Calculated properties

crystal, symmetry, system, method, remark, result, expt.
HgO, P3221, -, r2SCAN+D4, -, mean electron mass 1.71 electron masses, -
ordered In0.5Al0.5P, P-4m2, -, r2SCAN, -, mean electron mass 0.35 electron masses, -
Co4NiCu, P3m1, -, LDA, -, energy of formation 0.05 eV per atom, -
Mg2TaSe3, P-3m1, -, SevenNet-0 (machine-learned potential), -, lowest optical phonon at the zone centre (negative if imaginary) 70.38 cm⁻¹, -
fluorite-type PtAl2, -, -, PBEsol, -, elastic constant C44 46.94 GPa; Poisson's ratio (Hill average) 0.364; longitudinal speed of sound in a polycrystal 4.917 km/s; transverse speed of sound in a polycrystal 2.270 km/s; elastic Debye temperature 295.9 K, -
Cr4CP3, C2, at a pressure of 4 GPa, PBEsol, -, density of states within about 0.4 eV of the Fermi level 0.657 states/eV per atom, -
Cu3N, Pm-3m, +1.8% shear strain between [001] and [110], GAM, -, theoretical band gap 0.70 eV, "unstrained Cu3N (anti-ReO3, Pm-3m): optical gap = 1.92 eV (UV-vis absorption)"
La3CuPbSe7, P63, -, HSE06, -, theoretical smallest direct gap 1.234 eV, -
FeCu3, I4/mmm, on the lattice of FeIr3, SevenNet-l3i5 (machine-learned potential), -, shear modulus (Hill average) 32.82 GPa; Young's modulus (Hill average) 88.93 GPa; elastic constant C11 128.9 GPa; elastic constant C12 98.40 GPa; elastic constant C13 86.60 GPa; elastic constant C33 120.3 GPa, -
Sc4P3Bi, Pm-3m, -, HSE06, -, theoretical band gap 0.00 eV, -
Li7Cu, Pmmm, -, MS-PBEl, doubtful: it includes the strain energy of another functional's geometry, energy of formation 0.02 eV per atom, -
AgLi2PSe4, I-42m, -, vdW-DF3-opt1, -, energy of formation -0.53 eV per atom, -
HF, Fm-3m, at a pressure of 1.5 GPa, r2SCAN-L, -, onset of strong absorption (10 per μm) 4.185 eV; reflectance at 589 nm 13.77 %; refractive index at 589 nm 2.180; extinction coefficient at 589 nm 0.000; refractive index at 193 nm 2.647; extinction coefficient at 193 nm 1.042, -
K2PbI4, Imma, -, PET-OMat-S (machine-learned potential), -, lowest optical phonon at the zone centre (negative if imaginary) -72.74 cm⁻¹, -
NbV2Ge6, C222, -2.25% biaxial strain in the (010) plane, OFR2, -, density of states within about 0.2 eV of the Fermi level 0.507 states/eV per atom, -
Ta6HfRu, Cmmm, -, r2SCAN, -, volume 17.8 Å³ per atom, -